gas-phase formation of RhCl(CO)4 and AlHCl2 from RhH(CO)4 and AlCl3 via ligand exchange; PBE0-D3(BJ)//ωB97X-D3(BJ) (remark: not checked against measurements); H(products) − H(reactants) at 298 K 143.8 kJ mol⁻¹
gas-phase formation of MoO2(CH3)Br and Al(CH3)2Br from MoO2Br2 and Al(CH3)3 via ligand exchange; r²SCAN-D4//ωB97X-D3(BJ) (remark: not checked against measurements); H(products) − H(reactants) at 298 K -41.4 kJ mol⁻¹
the gas-phase reaction AlH2(SiMe3) → AlH + SiHMe3; PBE0-D3(BJ) (remark: not checked against measurements); molar enthalpy of reaction, Δ_rH_m, at 298 K 109.4 kJ mol⁻¹; reaction entropy at a temperature of 298 K and a pressure of 1 bar 112 J/(mol K)
gas-phase ligand exchange Ru(CH3)Cp(CO)2 + Si2H6 → RuHCp(CO)2 + CH3SiH2SiH3; PBE0-D3(BJ)//ωB97X-D3(BJ) (remark: not checked against measurements); H(products) − H(reactants) at 298 K -69.2 kJ mol⁻¹